First-principles data

compound  space group  system  method  remark  result
rhombohedral Au2InMg4  R-3m, no. 166  -  PET-MAD-S 1.6 (machine-learned potential)  -  lowest zone-center optical phonon frequency (negative if imaginary) 50.87 cm^-1
L12-ordered CoNi3  -  biaxial ε∥ = +2.4%, (001) plane  r2SCAN  doubtful: the cells may be in different spin or electronic states, so their differences needn't come from the stated change  lowest zone-center optical phonon frequency (negative if imaginary) 178.9 cm^-1
tetragonal Co2Cu2NiPt  P4/mmm, no. 123  -  r2SCAN  -  lowest zone-center optical phonon frequency (negative if imaginary) 78.61 cm^-1
trigonal Br6GeRbSb  P312, no. 149  +2% [0001] uniaxial strain  PBEsol  -  lowest zone-center optical phonon frequency (negative if imaginary) 16.26 cm^-1; mean high-frequency relative permittivity 4.027; long-wavelength index of refraction (isotropic average) 2.007; ne − no -0.332
ZnCrP2O7  P1  -  r2SCAN  -  lowest zone-center optical phonon frequency (negative if imaginary) 52.85 cm^-1
Nb6IrNi  Pm-3  -  PBEsol  -  lowest zone-center optical phonon frequency (negative if imaginary) 109.5 cm^-1; λ 0.490; electron MFP at 300 K 3.016 nm
tetragonal Ag2CaGa4  I4/mmm, no. 139  -  HSE06  -  lowest zone-center optical phonon frequency (negative if imaginary) -60.19 cm^-1
hexagonal B2Ba3O12Sn3  P-62m, no. 189  in the unit cell of Ba3B2Ti3O12  PBEsol  -  lowest zone-center optical phonon frequency (negative if imaginary) 33.74 cm^-1; mean high-frequency relative permittivity 3.821; long-wavelength index of refraction (isotropic average) 1.955; ne − no -0.028
Pb4CdS3Se2  I4mm  +2.25% biaxial strain in the (110) plane, other dimensions held  PBEsol  -  lowest zone-center optical phonon frequency (negative if imaginary) -49.12 cm^-1
tetragonal MoN4Zn3  I-42m, no. 121  -  LDA  -  lowest zone-center optical phonon frequency (negative if imaginary) 144.9 cm^-1
rhombohedral CaGa2O7P2  R32, no. 155  -  HSE06  -  lowest zone-center optical phonon frequency (negative if imaginary) 55.85 cm^-1
2H beta-gallium(II) selenide  -  under uniaxial strain of +1.5% in the [1-100] direction, other dimensions fixed  PET-OMat-S+D3(BJ) (machine-learned potential)  -  lowest zone-center optical phonon frequency (negative if imaginary) 17.64 cm^-1
rhombohedral Al3Ga5P8  R3m, no. 160  -  PBEsol  -  lowest zone-center optical phonon frequency (negative if imaginary) 41.34 cm^-1; mean high-frequency relative permittivity 9.716; lattice thermal conductivity (κxx + κyy + κzz)/3 at 300 K 46.06 W/m-K; κL perpendicular to c at 300 K 54.26 W/m-K; lattice thermal conductivity in the c direction at 300 K 29.66 W/m-K; average lattice thermal conductivity of the isotopically pure crystal at 300 K 48.17 W/m-K
trigonal Ag2BaMgO8V2  P-3, no. 147  +2.25% [1-100] uniaxial strain  r2SCAN  -  lowest zone-center optical phonon frequency (negative if imaginary) 47.16 cm^-1
tetragonal MgNiY2  P4/mmm, no. 123  -  PBEsol  -  lowest zone-center optical phonon frequency (negative if imaginary) 88.43 cm^-1; ρab (phonon-limited, 300 K) 23.28 μΩ·cm; λ 0.384; electron MFP at 300 K 5.801 nm
L12 Pd3Ti  Pm-3m, no. 221  +3% [111] uniaxial strain  MEAM (force field)  -  lowest zone-center optical phonon frequency (negative if imaginary) 121.8 cm^-1
rhombohedral AlAsGaP  R3m, no. 160  under uniaxial strain of -3% in the [0001] direction, other dimensions fixed  HSE06  -  lowest zone-center optical phonon frequency (negative if imaginary) 76.25 cm^-1
tetragonal MgRhZr2  P4mm, no. 99  pressure: 4.5 GPa  MACE-MPA-0 (machine-learned potential)  -  lowest zone-center optical phonon frequency (negative if imaginary) 117.5 cm^-1
cubic NiSiTa  F-43m, no. 216  -  HSE06  -  lowest zone-center optical phonon frequency (negative if imaginary) 238.4 cm^-1
trigonal Ge8Si3Sn  P3m1, no. 156  -  GFN1-xTB (tight binding)  -  lowest zone-center optical phonon frequency (negative if imaginary) 26.50 cm^-1
cubic RhSY  F-43m, no. 216  -  PBEsol  -  lowest zone-center optical phonon frequency (negative if imaginary) 137.4 cm^-1
trigonal Cl2Pb2Te  P-3m1, no. 164  -  LDA  -  lowest zone-center optical phonon frequency (negative if imaginary) 51.81 cm^-1
RbCdBiF6  P312  on the lattice of RbHgBiF6  r2SCAN  -  lowest zone-center optical phonon frequency (negative if imaginary) -46.90 cm^-1; mean high-frequency relative permittivity 2.196; long-wavelength index of refraction (isotropic average) 1.482; ne − no -0.114
K3Cu3P2  R-3m  -  PBEsol  -  lowest zone-center optical phonon frequency (negative if imaginary) 80.95 cm^-1